Simulation summary

- FeNiAs<sub>4</sub> (space group #166), (11-20) surface, 4.1 Å thick: PBEsol (remark: doubtful) surface energy per unit area 0.72 J m-2
- TiMo<sub>3</sub>N<sub>4</sub> (space group #187), neutral vacant Mo site (VMo) (site 2 of 2), 32-site supercell, all Δμ = 0 relative to the elemental phases: rSCAN (remark: doubtful: it includes the strain energy of another functional's geometry) formation energy 1.07 eV
- PtPdSe<sub>4</sub> (space group #14), (001) surface, 11.8 Å thick: HSE06@PBE ionization potential (IP) 5.17 eV
- Ta<sub>3</sub>NbC<sub>4</sub> (space group #65), Cl on the C site (ClC) (next to 1 Nb and 5 Ta), sublattice concentration 1/16: rSCAN (remark: doubtful: it includes the strain energy of another functional's geometry) substitution energy 2.97 eV
- Ru<sub>2</sub>PtNi<sub>2</sub>Al<sub>5</sub> (space group #123), (110) surface, 8.5 Å thick: PBEsol work function 4.83 eV
- LiTiO2 (space group I41/amd), neutral Li-on-Ti antisite, 32-atom cell: r2SCAN density of states within about 0.4 eV of the Fermi energy 0.264 states/eV per atom
- Li<sub>2</sub>MgAg<sub>4</sub>Zn (space group #166), neutral Li-on-Mg antisite (LiMg), 32-site supercell, all Δμ = 0 relative to the elemental phases: MACE-MPA-0 (machine-learned potential) formation energy 0.04 eV
- TaWC (space group P3m1), (11-20) surface, 4.6 Å film: PBEsol surface energy per unit area 3.74 J m-2